Simulation summary

- amorphous Ga-Zn oxide (Ga:Zn = 2:1), O atom (bonded to 2 Ga and 1 Zn; 3.33 Å from the defect) at interstitial H (charge -1; as H on metal; nearest metals Ga at 1.6 Å, Zn at 1.8 Å, Ga at 3.0 Å, Ga at 3.1 Å and Ga at 3.2 Å): DFT (r2SCAN) (remark: not checked against measurements; a learned potential made the glass; usually not the lowest form at this charge; includes a lasting rearrangement of the glass; without the cell's charged background, about 0.2 eV higher per unit of positive charge; with the core hole its sign may differ) initial-state oxygen 1s core-electron binding energy minus its mean value in the film without defects 0.19 eV, O 1s BE shift (initial state only, same atom, defective minus pristine) 0.35 eV